DFT results

DFT (r2SCAN) gives RbSm2CuSe4 (Cmcm) a binding energy of a hydrogen-like donor of 62.7 meV, an orbital radius of a hydrogen-like donor of 7.8 Å and a static permittivity that screens a point charge of 14.9. DFT (r2SCAN) gives Ag2ZnIn2S5 (Cm, #8) a binding energy of a hydrogen-like donor of 22.2 meV, an orbital radius of a hydrogen-like donor of 33.3 Å and a static permittivity that screens a point charge of 9.7. r2SCAN+rVV10 gives Ca2Ga2S5 (P-3m1, #164) a binding energy of a hydrogen-like donor of 43.7 meV, an orbital radius of a hydrogen-like donor of 17.5 Å and a static permittivity that screens a point charge of 9.5. DFT (r2SCAN) gives Zn5Se4S (R3m, #160) a binding energy of a hydrogen-like donor of 23.3 meV, an orbital radius of a hydrogen-like donor of 32.9 Å and a static permittivity that screens a point charge of 9.4. r2SCAN+rVV10 predicts that Cd4ZnSe5 (R3m, #160) has a binding energy of a hydrogen-like donor of 14.2 meV, an orbital radius of a hydrogen-like donor of 50.7 Å and a static permittivity that screens a point charge of 10.0. r2SCAN+rVV10 gives Mg2CdSeS2 (Cmc21, #36) a binding energy of a hydrogen-like donor of 70.4 meV, an orbital radius of a hydrogen-like donor of 14.1 Å and a static permittivity that screens a point charge of 7.3.